Simulation summary

crystal  symmetry  system  method  result
ordered GaP0.8As0.2  Cm  -  DFT-PBEsol  cell volume per atom 21 Å^3/atom
Cd2Bi2S4IBr  Cm  -  DFT-r2SCAN  ΔE_f -0.7 eV atom⁻¹
HfPtS4  -  nanosheet  DFT-PBEsol  theoretical energy band gap 1.2 eV
TaReSi4  C2/m  (110) surface, 9.0 Å thin film  DFT-PBEsol  average DOS within approximately ±0.2 eV of the Fermi level 0.420 states/eV per atom